HSE06@PBE gives a (112̄0) slab of magnesium germanium nitride (R3m, no. 160) (4.8 Å film) an E_vac − E_CBM of 4.2 eV. PBE+D3(BJ) gives a slab cut parallel to the (112̄0) plane of GaAlPSb (about 8 Å thick (on the ordered crystal's own axes), with N for the outermost Sb) an IP of 5.2 eV.